Sn4SeS4 (space group I4/m)
functional: HSE06
density of states within about 0.4 eV of the Fermi energy: 0.325 states/eV per atom

Fe5GeNi6 (space group Immm), (001) facet, film 15.7 angstroms in thickness
functional: HSE06
density of states within about 0.2 eV of the Fermi energy: 0.316 states/eV per atom

AuCs2O4Pd (space group Amm2), (010) facet, film 7.8 angstroms in thickness
functional: HSE06
density of states within about 0.2 eV of the Fermi energy: 0.288 states/eV per atom

ordered Sn0.5Ge0.5S0.5Se1.5 (space group P3m1), neutral Se-site vacancy (VSe) (site 1 of 6), relative to the pure elements, supercell of 36 atoms
functional: r2SCAN+D3(BJ)
defect formation enthalpy ΔHf: 1.6 eV

CGe3Si4 (space group P-4m2)
functional: PBEsol
atomic volume: 18 Å^3/atom

Br6Fr2Pd (space group Fm-3m), (111) facet, film 12.4 angstroms in thickness
functional: PBEsol
surface energy: 0.1 J/m²

NiV2O6 (space group Amm2)
functional: r2SCAN+rVV10
maximum site-projected spin moment: 1.636 μB

Al3CoCu2Hf2Zr (space group Amm2), (010) facet, film 11.1 angstroms in thickness
functional: HSE06
calculated bandgap energy: 0.0 eV

ordered Ba2C2Br0.5Cl0.5 (space group C2)
functional: PBEsol
Ba2C2Br–Ba2C2Cl mixing energy (C2/c endmembers as reference): 1.963 meV per atom

BiLi (space group P4/mmm), Sb replacing Bi (SbBi), substitution level 1/16
functional: r2SCAN
remark: doubtful: the k-mesh, or the interpolation on it, may be too coarse
a: 3.345 Å
c-axis lattice parameter: 4.199 Å

Ag2ClF2 (space group Fddd), Te substituting for Cl, 1 in 6
functional: r2SCAN+SOC
remark: doubtful: it includes the strain energy of another functional's geometry
substitution energy E_sub: 1.0 eV

CrHf2N4Ti (space group I-4m2), (100) facet, film 6.6 angstroms in thickness
functional: PBEsol
surface energy: 1.4 J/m²